First-principles data

wurtzite ZnO with Na on 25% of the cation sites and B on 25% of the cation sites, stress-free, one quasi-random Zn24Na12B12O48 cell, single domain; DFT-LDA (remark: the same calculation in r2SCAN+rVV10 missed its lab check; uncertain, as one strain is very soft); piezoelectric constant d33 15.3 pm/V; piezoelectric constant d31 -6.2 pm/V; piezoelectric constant d15 -14.2 pm/V
cation–anion codoped Pca2₁ ZrO2 (Y on 6.25% of cation sites, Cl on 3.12% of anion sites), unstressed, one Zr30Y2O62Cl2 special quasi-random structure, single-domain, long axis labelled 1, positive 3 along the polarization relative to the fluorite parent phase; r2SCAN+rVV10 (remark: not checked against measurements); piezoelectric constant d33 -3.9 pm/V; piezoelectric constant d31 -2.3 pm/V; piezoelectric constant d32 -3.8 pm/V; piezoelectric constant d15 -3.1 pm/V; piezoelectric constant d24 8.2 pm/V; piezoelectric constant d33,f of a clamped film (along c) -5.86 pm/V
wurtzite AlN with Mg and Hf substituting for 25% and 25% of all cations, respectively, and occupying entire [0001] cation columns, relaxed lattice, Al24Mg12Hf12N48 simulation cell, single ferroelectric domain; r2SCAN meta-GGA (remark: the same calculation in r2SCAN+rVV10 missed its lab check); piezoelectric constant d33 24.9 pm/V; piezoelectric constant d31 -8.6 pm/V; piezoelectric constant d15 -1.8 pm/V; piezoelectric constant d33,f of a clamped film (along c) 14.71 pm/V
HfO2:Ho (Pca2₁, 6.25% cation-site substitution, 1.56% of O sites vacant for charge balance), unstressed, one Hf30Ho2O63 special quasi-random structure, single-domain, long axis labelled 1, positive 3 along the polarization relative to the fluorite parent phase; r2SCAN meta-GGA (remark: not checked against measurements); piezoelectric constant d33 -1.6 pm/V; piezoelectric constant d31 -3.2 pm/V; piezoelectric constant d32 -1.9 pm/V; piezoelectric constant d15 -3.2 pm/V; piezoelectric constant d24 6.6 pm/V; piezoelectric constant d33,f of a clamped film (along c) -3.10 pm/V
Pca2₁ HfO2 with Ca on 6.25% and W on 6.25% of the cation sites, unstressed, one Hf28Ca2W2O64 special quasi-random structure, single-domain, long axis labelled 1, positive 3 along the polarization relative to the fluorite parent phase; DFT (PBEsol) (remark: not checked against measurements); piezoelectric constant d33 -2.1 pm/V; piezoelectric constant d31 -4.0 pm/V; piezoelectric constant d32 -1.7 pm/V; piezoelectric constant d15 -2.9 pm/V; piezoelectric constant d24 8.1 pm/V; piezoelectric constant d33,f of a clamped film (along c) -3.82 pm/V
Hf0.5Zr0.5O2 (polar orthorhombic, Pca2_1) co-doped with Gd on 6.25% and Ti on 3.12% of cation sites, with charge-compensating vacancies on 1.56% of the O sublattice, unstressed, one Zr15Hf14Gd2TiO63 special quasi-random structure, single-domain, long axis labelled 1, positive 3 along the polarization relative to the fluorite parent phase; r2SCAN+rVV10 (remark: not checked against measurements; uncertain, as one strain is very soft; functionals disagree widely); piezoelectric constant d33 -1.7 pm/V
Pca2₁ ZrO2 with Ba on 6.25% and Nb on 12.5% of the cation sites, unstressed, one Zr26Nb4Ba2O64 special quasi-random structure, single-domain, long axis labelled 1, positive 3 along the polarization relative to the fluorite parent phase; DFT (PBEsol) (remark: not checked against measurements); piezoelectric constant d33 -2.1 pm/V; piezoelectric constant d31 -5.4 pm/V; piezoelectric constant d32 -5.3 pm/V; piezoelectric constant d15 -4.8 pm/V; piezoelectric constant d24 9.1 pm/V; piezoelectric constant d33,f of a clamped film (along c) -5.43 pm/V